Q: What does r2SCAN give for a (100)-oriented surface of tetragonal RhLaBa2 (P4/nmm, tetragonal) (6.1 Å slab)?
A: The work function is 2.44 eV.

Task: estimate the r2SCAN result for the (111) surface of Pt3In8Ga (Pm-3m) (11.1 Å film).
Answer: work function 4.16 eV

Task: estimate the HSE06 result for a (110)-oriented surface of tetragonal ScLa4Mg3 (P4/mmm, tetragonal) (11.0 Å slab) (remark: doubtful: the cells may differ in a second way, such as a distortion that only some of them made, so their differences needn't come from the stated change).
Answer: work function 2.85 eV

Task: estimate the HSE06 result for a slab cut parallel to the (100) plane of Mo2V5 (around 9 Å thick, {332} surface in the parent cubic setting, substitutional Cr on the outermost V sites).
Answer: work function 4.15 eV

Task: estimate the PBEsol result for a (010)-oriented surface of monoclinic NbHf2Sc3N6 (C2/m, monoclinic) (4.7 Å slab).
Answer: work function 2.98 eV

Task: estimate the PBEsol result for a (110)-oriented surface of tetragonal MoNb2Hf (P4/mmm, tetragonal) (9.1 Å slab).
Answer: work function 4.41 eV

Q: What does PBEsol give for the (100) surface of RuWO5 (Pmma) (5.8 Å film)?
A: The work function is 4.80 eV.

Q: What does HSE12s give for a (10-10)-oriented surface of trigonal Al3RhRu2 (P-3m1, trigonal) (7.3 Å slab)?
A: The work function is 4.45 eV.

Task: estimate the r2SCAN+D3(BJ)-ATM result for a (100)-oriented surface of orthorhombic GaZn3Cu (Cmcm, orthorhombic) (6.4 Å slab).
Answer: work function 4.60 eV

Q: What does PBEsol give for a (110)-oriented surface of monoclinic Ga2AgPd8 (C2/m, monoclinic) (11.4 Å slab)?
A: The work function is 4.71 eV.

Task: estimate the r2SCAN result for a (110)-oriented surface of tetragonal WTa5 (P4/mmm, tetragonal) (9.2 Å slab).
Answer: work function 4.85 eV

Q: What does r2SCAN give for a (101)-oriented surface of tetragonal Al5RhRu4 (P4/m, tetragonal) (10.8 Å slab)?
A: The work function is 4.28 eV.

Task: estimate the v2-sregTM result for a (110)-oriented surface of tetragonal Al4AgNi3 (P4/mmm, tetragonal) (10.2 Å slab).
Answer: work function 4.70 eV

Task: estimate the r2SCAN result for a (11-20)-oriented surface of rhombohedral IrLaAs2 (R-3m, rhombohedral) (4.1 Å slab).
Answer: work function 3.64 eV

Task: estimate the mTASK result for a (100)-oriented surface of tetragonal In4RhIr3 (I4/mmm, tetragonal) (11.4 Å slab) (remark: doubtful).
Answer: work function 4.40 eV

Q: What does HSE06 give for a (100)-oriented surface of tetragonal Sn3FeLa (I4mm, tetragonal) (9.3 Å slab) (remark: doubtful)?
A: The work function is 3.76 eV.

Q: What does TM give for a (100) film of PdAg4Sn (about 9 Å thick (on the ordered crystal's own axes), with Au for the outermost Ag)?
A: The work function is 4.86 eV.

Task: estimate the PBEsol result for a (11-20)-oriented surface of hexagonal TaYN2 (P63/mmc, hexagonal) (6.3 Å slab).
Answer: work function 3.20 eV

Q: What does HISS give for the (110) surface of Ag8In3 (C2/m) (11.2 Å film)?
A: The work function is 4.02 eV.

Task: estimate the rMS-RPBEl result for a (001)-oriented surface of cubic PtSbAs (P213, cubic) (15.6 Å slab).
Answer: work function 4.84 eV

Task: estimate the HSE03 result for the (001) surface of ZrTaSi (I4/mmm) (14.6 Å film).
Answer: work function 3.08 eV

Q: What does HSE06 give for a (101)-oriented surface of tetragonal In4Pd5Zr (P4/mmm, tetragonal) (9.8 Å slab)?
A: The work function is 4.46 eV.

Task: estimate the r2SCAN result for the (11-20) surface of Sc2InSe (R-3m) (3.6 Å film).
Answer: work function 3.58 eV

Task: estimate the r2SCAN result for the (010) surface of Y3Ir (Pnma) (13.8 Å film).
Answer: work function 2.87 eV